Simulation summary

Fe4Co3 (Cm); r2SCAN; cell volume per atom 11.4 Å3/atom
Pd-Pt-Cu compound Pd2PtCu (Cmcm, #63); r2SCAN; cell volume per atom 14.3 Å3/atom
sodium cerium tin selenide (Na2CeSnSe4) (P2/m, #10); r2SCAN+rVV10; cell volume per atom 26.1 Å3/atom
Mn-Fe-Ni compound Mn3FeNi12 (P4/mmm, #123); r2SCAN; cell volume per atom 11.1 Å3/atom